- tetragonal CaGeO (P4/nmm): SCAN density of states N(E) averaged over approximately EF ± 0.2 eV 0.202 states/eV per atom
- orthorhombic Ta₂AlCo₅ (C222), uniaxial [100] strain of +1.2%: LDA density of states N(E) averaged over approximately EF ± 0.2 eV 1.026 states/eV per atom, near-EF spin polarization -21.67 %, max. atomic spin moment ms 0.815 Bohr magnetons
- hexagonal niobium monosulfide (P-6m2): HSE06 density of states N(E) averaged over approximately EF ± 0.2 eV 0.513 states/eV per atom, average Fermi velocity 6.783 10⁵ m/s
- monoclinic Ir₂CuZn (C2/m): LDA density of states N(E) averaged over approximately EF ± 0.2 eV 0.867 states/eV per atom, average Fermi velocity 3.496 10⁵ m/s